Calculated properties

* Na2Ni3F8 (C2/m, monoclinic): r2SCAN+U energy above hull 26 meV/atom, density 3.80 g/cm³